Computed values

K4NiO4 (space group I-4)
functional: HSE06
calculated least direct gap: 2.89 eV
density: 2.70 g/cm³

TbAs (space group Fm-3m)
functional: r2SCAN+rVV10
density: 7.91 g/cm³
energy above competing phases: -293 meV/atom
states at Fermi level: 0.09 per eV per atom